We ran r²SCAN on Mo1 N8 Sc7 (space group P4/mmm, #123) (dopants far apart) and found that its minimum Mo–Mo separation is 4.441 Å.